Calculated properties

Calculations on gaseous TaI4 (name: tantalum tetraiodide) with binary-encounter-Bethe (BEB) theory on G0W0 levels//ωB97X-D3(BJ) (remark: not checked against measurements) yield a Maxwell-averaged electron ionisation rate coefficient ⟨σv⟩ at T_e = 2 eV of 1.8e-15 m³/s, a Maxwell-averaged electron ionisation rate coefficient ⟨σv⟩ at T_e = 3 eV of 1.2e-14 m³/s, a Maxwell-averaged electron ionisation rate coefficient ⟨σv⟩ at T_e = 5 eV of 6.2e-14 m³/s and a Maxwell-averaged electron ionisation rate coefficient ⟨σv⟩ at T_e = 10 eV of 2.6e-13 m³/s.

With LC-ωPBE-D3(BJ)/SMD//B3LYP-D4 with no outer waters and a literature proton hydration energy, we obtain for the reaction [Sr(C2H4NO2)(H2O)7]⁺(aq) ⇌ [Sr(C2H4NO2)(OH)(H2O)6](aq) + H⁺(aq) (ligand, in any protonation state: glycinate) (remark: the same calculation in ωB97M-V/SMD missed its lab check; the method's mean absolute error on like measurements is 4.1 log units) an acid dissociation exponent at 25 °C of 19.4.

Calculations on ZnSe (F-43m) with Br replacing 3.12% of the Se atoms (6.9×10²⁰ cm⁻³) (periodic array of neutral dopants, at the undoped r2SCAN lattice) with r2SCAN meta-GGA (remark: the same calculation in HSE06 missed its lab check) yield a relative SOC correction to m_opt for the undoped host with rigid bands at the same electron concentration n of 0.0 %.

Calculations on an O atom (neighbours Zn at 1.95 Å (which has 4 O), Zn at 1.98 Å (4 O), Zn at 1.98 Å (4 O), Zn at 1.99 Å (4 O)) in a-InGaZnO (In:Ga:Zn = 1:1:4) (defect-free, quenched sample 2, rearranged to a lower form, 1 eV broadening, energy scale calibrated to ZnO's measured peak) with LAK with a full core hole on r2SCAN geometries (remark: such values missed their lab check; a learned potential made the glass) yield an O K-edge absorption onset at a cross section of 0.25 Mb of 532.16 eV, a spectral centroid E_c of the oxygen K-edge absorption in the range 528 to 548 eV of 538.59 eV, a position of the 1st of 4 absorption peaks at the O K edge of 535.1 eV, an O K-edge absorption peak energy (2nd of 4 peaks) of 537.1 eV, a position of the 3rd of 4 oxygen K-edge X-ray absorption peaks of 542.9 eV and a X-ray absorption peak energy E_p (O K edge, 4th of 4 peaks) of 545.1 eV.

With PBEsol ΔSCF on HSE06 geometries, we obtain for a C atom (bonded to 1 C at 1.64 Å and 3 Si at 1.90 to 1.94 Å; 1.7 Å from the defect's centre; 1.3 Å into the 4H-SiC from the interface at the Si face (0001) of 4H-SiC) at a regular C-C bond with added F (charge -1; 0.2 Å into the 4H-SiC from the interface at the Si face (0001) of 4H-SiC) in a stack of 4H-SiC with SiO2 films on its polar faces (model 4) (remark: atoms' shifts narrowly missed their lab check; one small model of the interface; the passivant doesn't stay bonded at the defect) a C 1s BE shift (reference: mean peak position inside defect-free 4H-SiC) of 0.28 eV, an initial-state (IS) core-level shift ΔE_IS of C 1s, with the mean binding energy inside defect-free 4H-SiC taken as zero of 0.16 eV and a C 1s final-state shift with respect to the mean line in the interior of pristine 4H-SiC of 0.12 eV.

Calculations on the overall reaction WCl5(g) + (5/6) B2H6(g) → W(s) + (5/3) BCl3(g) + (5/2) H2(g) with CCSD(T) with measured sublimation enthalpies yield a reaction enthalpy ΔH at T = 298 K of -2.51 eV.

With PBEsol on HSE06 geometries, we obtain for a Pt substitutional on Al in wurtzite AlN (charge 0, spin 3/2, about C3v symmetry, nucleus: N with 4 Al at 1.89 to 1.91 Å, 3.11 Å from the atom with the most spin) an isotropic part of the nitrogen-14 hyperfine tensor of 2.18 MHz, a ¹⁴N anisotropic hyperfine constant b (A∥ = a + 2b) of 0.50 MHz, a ¹⁴N nuclear quadrupole coupling constant of 0.06 MHz and a ∫(ρ↑ − ρ↓) dV over the atom's Voronoi cell of 0.034 electrons.

With RPBE, we obtain for As substituting for Si at the coincidence interface of tetragonal MoSi2(110) with Ru(0001) (one solute atom per 1.24 nm², matched at 7:19 surface cells, rotated by 4.2°, Ru strained by 1.6% and 1.3%) (remark: the same calculation in r2SCAN missed its lab check; an idealized interface, with no sites tried inside the Ru; the conductor would break within itself first) a Δ(2γ_int) per solute atom in the Rice-Wang model, solute on the Ru fracture surface (negative = embrittling) of -1.42 eV.

Calculations on the reaction GaH(g) → GaH* (adsorption of a growth species) on InN(11-20) surface without adsorbates (1.40 nm² cell) with ωB97M-V//r2SCAN+rVV10 (remark: not checked against measurements) yield an adsorption energy E_ads (negative if bound) of -2.63 eV.

Calculations on the reaction O-H* + Ge2H6 → O-GeH3* + GeH4 (first ligand exchange; GeH3 = germyl) on hydroxylated monoclinic HfO2(-111) surface bearing 2.3 terminal OH and 2.3 bridging OH per nm² (1.31 nm² cell) with r2SCAN+rVV10 (remark: this method missed its lab check on barriers) yield an activation energy E_a measured from the adsorbed state of 1.17 eV, a TS energy relative to isolated reactants of 0.43 eV, a reverse activation barrier E_a,r with respect to the adsorbed products of 0.94 eV and an overall energy barrier including desorption (largest rise from any state to a subsequent one) of 1.17 eV.

Calculations on intermetallic Pd2In (Pnma) with r2SCAN meta-GGA (remark: not checked against measurements) yield a Pd s-orbital share of the PDOS at E_F of 8 %, a Pd p-state weight in the summed PDOS at E_F of 3 %, a PDOS_Pd-d(E_F)/ΣPDOS(E_F) of 53 %, an In s-orbital share of the PDOS at E_F of 7 % and an In p-state weight in the summed PDOS at E_F of 30 %.

Calculations on [Au(C2H3O2)2]⁻ in aqueous solution (linear, singlet, ligand bound by 2 carboxyl O; ligand, in any protonation state: acetate) with B3LYP-D4/C-PCM with no outer waters yield an Au–O_carboxyl bond distance of 2.040 Å.